When Sc<sub>2</sub>NiSe (Cmcm, no. 63) is calculated with r2SCAN, the bare Drude plasma energy is 2.85 eV, the minimum principal-axis bare plasma energy ħω_p,min is 1.41 eV, the energy of the lowest plasmon mode is 16.06 eV, the total solar absorptance of an opaque surface is 54 %, the VLT (10 nm film) is 38 % and the width of the photon-energy range with hyperbolic dispersion is 0.00 eV.
We ran r2SCAN on MgAg2Ga8 (C2/m) and found that its width of the photon-energy range with hyperbolic dispersion is 0.00 eV and its average interband ε₂ between 800 and 2500 nm is 71.
We ran r2SCAN on Pt<sub>5</sub>AgP (P4/mmm, no. 123) and found that its volume-normalised absorption cross-section of a small spherical particle in water over 400–700 nm is 16 μm²/μm³ and its volume-normalised absorption cross-section of a small spherical particle in water over 700–1350 nm is 4.4 μm²/μm³.
We ran r2SCAN on AuSn<sub>3</sub>P<sub>2</sub> (I4/mmm, no. 139) and found that its elastic modulus c<sub>11</sub> is 128 GPa, its elastic modulus c<sub>12</sub> is 78.0 GPa, its elastic modulus c<sub>13</sub> is 37.6 GPa, its elastic modulus c<sub>33</sub> is 167 GPa, its elastic modulus c<sub>44</sub> is 20.4 GPa and its elastic modulus c<sub>66</sub> is 64.7 GPa.
We ran r2SCAN on Ir<sub>2</sub>Pd<sub>3</sub> (R-3m, no. 166) and found that its average interband ε₂ between 800 and 2500 nm is 91.
We ran r2SCAN on Mg<sub>3</sub>Ru<sub>3</sub>Ge<sub>2</sub>Si (P-62m, no. 189) and found that its imaginary part of the interband dielectric function at 0.5 eV is 55, its imaginary part of the interband dielectric function at 0.75 eV is 29, its imaginary part of the interband dielectric function at 1 eV is 17, its imaginary part of the interband dielectric function at 1.25 eV is 19, its imaginary part of the interband dielectric function at 1.5 eV is 13 and its imaginary part of the interband dielectric function at 2 eV is 17.
We ran r2SCAN on Mg<sub>3</sub>Ag (Pmmn, no. 59) and found that its number of electrons in occupied 4d states per Ag atom is 9.9 and its occupied Ag 4d band centre relative to E<sub>F</sub> is -5.29 eV.
We ran r²SCAN+rVV10 on K3PoF (Pm-3m) and found that its ratio of bulk to shear moduli (K/G) is 1.45, its speed of sound (longitudinal) is 3.38 km s⁻¹, its shear wave velocity is 2.02 km s⁻¹, its average speed of sound is 2.24 km s⁻¹, its Debye temperature (Θ<sub>D</sub>) is 216 K and its minimum lattice thermal conductivity is 0.43 W/m·K.